Calculated properties

## BaMgZnGa2 [I-4m2, #119], Al substitutional on Ga, dopant: Al, 10%
r2SCAN meta-GGA results
DOS near E_F (about ±0.4 eV): 0.452 states/eV per atom

## PtNi3Si2 [P4mm, #99], Ge substitutional on Si (next to 5 Ni and 4 Pt), on 1 of 8 sublattice sites
OFR2 results
DOS near E_F (about ±0.4 eV): 0.255 states/eV per atom

## Ti12Al4C7P [P-6m2, #187], far configuration
r2SCAN+D3(BJ)-ATM results
DOS near E_F (about ±0.4 eV): 0.317 states/eV per atom
pair interaction energy (negative = attractive): -0.196 eV

## Pd2AgCu9Sn4 [Pm], Ni substituting for Cu (site 3 of 9), 1 in 18
r2SCAN meta-GGA results
DOS near E_F (about ±0.4 eV): 0.309 states/eV per atom

## ordered Ta0.875Nb0.125C [P2/m, #10], B substitutional on C (site 4 of 4), on 1 of 16 sublattice sites
r2SCAN+SOC results
DOS near E_F (about ±0.4 eV): 0.305 states/eV per atom

## ordered Ta1.5Nb1.5WC2 [P3m1, #156]
BEEF-vdW results
DOS near E_F (about ±0.4 eV): 0.382 states/eV per atom

## Cu2GeTe3 [Fdd2, #43], neutral Cu vacancy (site 2 of 3), 24-atom host supercell
HSE06 hybrid DFT results
DOS near E_F (about ±0.4 eV): 0.249 states/eV per atom

## Ni4Au2Cu3 [C2/m, #12]
HISS results
DOS near E_F (about ±0.4 eV): 0.235 states/eV per atom
spin polarization near the Fermi level: -13.29 %
maximum local spin moment: 0.964 μB

## HfPdSi [P31m, #157], neutral Pd antisite on the Si site (next to 3 Hf and 6 Pd), 27-atom host supercell
r2SCAN meta-GGA results
remark: doubtful: the average over energy may be far from the value at the Fermi level itself, and can even change the other way
DOS near E_F (about ±0.4 eV): 0.406 states/eV per atom

## V3SiC [Cmcm, #63], N substitutional on C, on 1 of 6 sublattice sites
r2SCAN+D3(BJ)-ATM results
DOS near E_F (about ±0.4 eV): 0.590 states/eV per atom

## HfSb2 [P4/nmm], Ta substituting for Hf, 1 in 8
HSE12s results
DOS near E_F (about ±0.4 eV): 0.282 states/eV per atom

## GaGeSb [P-3m1, #164], neutral Ge vacancy, 24-atom host supercell
MS-B86bl results
DOS near E_F (about ±0.4 eV): 0.276 states/eV per atom

## TiNi2Al [Fm-3m]
DFT (PBEsol) results
DOS near E_F (about ±0.4 eV): 0.767 states/eV per atom

## LaPt2Ag3 [P6/mmm, #191]
optB88-vdW results
DOS near E_F (about ±0.4 eV): 0.341 states/eV per atom

## Mn2Rh9Cu [P4/mmm, #123], neutral Rh vacancy (site 3 of 4), 48-atom host supercell
r2SCAN+rVV10 results
DOS near E_F (about ±0.4 eV): 1.241 states/eV per atom
spin polarization near the Fermi level: 32.18 %
maximum local spin moment: 3.840 μB

## Rh2ZnB [P2_1/m, #11], neutral Rh antisite on the Zn site, 32-atom host supercell
HSE06 hybrid DFT results
DOS near E_F (about ±0.4 eV): 0.284 states/eV per atom

## Zr5Ga2C3 [C2/m, #12], Ta substitutional on Zr (site 1 of 3), on 1 of 15 sublattice sites
HSE06 hybrid DFT results
DOS near E_F (about ±0.4 eV): 0.238 states/eV per atom

## hexagonal Ti5Si3, C substitutional on Si, dopant: C, 8.33%
r2SCAN meta-GGA results
DOS near E_F (about ±0.4 eV): 0.647 states/eV per atom

## La2Ni3AuAs4 [P-4m2, #115], neutral Ni antisite on the Au site, 40-atom host supercell
HISS results
DOS near E_F (about ±0.4 eV): 0.291 states/eV per atom

## Ti3VPdSi3 [Pm, #6]
r2SCAN-L results
DOS near E_F (about ±0.4 eV): 0.895 states/eV per atom

## Ba3ScBi2O9 [P-3m1, #164], Sb substitutional on Bi, on 1 of 4 sublattice sites
MS0 results
DOS near E_F (about ±0.4 eV): 0.111 states/eV per atom

## Ti5Mo5Ge3Si3 [Cm, #8]
HSE06 hybrid DFT results
DOS near E_F (about ±0.4 eV): 0.409 states/eV per atom

## AlB2-type ZrB2 [P6/mmm, #191], Ir substitutional on Zr, on 1 of 8 sublattice sites
DFT-LDA results
DOS near E_F (about ±0.4 eV): 0.221 states/eV per atom

## NbMoSn2S8 [Pmm2], Ti substituting for Sn (site 2 of 2), 1 in 4
HSE06 hybrid DFT results
DOS near E_F (about ±0.4 eV): 0.286 states/eV per atom

## ordered TaW0.5Mo0.5C2 [P3m1, #156], neutral C vacancy (next to 3 Mo and 3 Ta), 32-atom host supercell
mTASK results
DOS near E_F (about ±0.4 eV): 0.353 states/eV per atom

## TiAu2Sn [P4/mmm, #123], neutral Ti vacancy, 32-atom host supercell
SOGGA11 results
DOS near E_F (about ±0.4 eV): 0.682 states/eV per atom

## Mg4Ag3Ge [R-3m, #166], neutral Ag vacancy (14-fold site), 32-atom host supercell
DFT-LDA results
DOS near E_F (about ±0.4 eV): 0.281 states/eV per atom

## ordered Sn0.25Ge0.75 [R-3m, #166], Al substitutional on Sn, on 1 of 8 sublattice sites
HSE06 hybrid DFT results
DOS near E_F (about ±0.4 eV): 0.105 states/eV per atom

## V7Pd [I4/mmm, #139], Au substitutional on Pd, on 1 of 4 sublattice sites
r2SCAN+rVV10 results
DOS near E_F (about ±0.4 eV): 0.985 states/eV per atom

## β-MoGe2 [I4/mmm, #139], As substitutional on Ge, on 1 of 18 sublattice sites
HSE12 results
DOS near E_F (about ±0.4 eV): 0.137 states/eV per atom

## Ta2MoRh9 [P4/mmm], neutral Rh vacancy (site 2 of 4), 48-atom cell
r2SCAN meta-GGA results
DOS near E_F (about ±0.4 eV): 0.613 states/eV per atom

## Ta6WMo5 [C2/m, #12], vanadium substitutional on Mo (site 3 of 3), on 1 of 10 sublattice sites
r2SCAN meta-GGA results
DOS near E_F (about ±0.4 eV): 0.823 states/eV per atom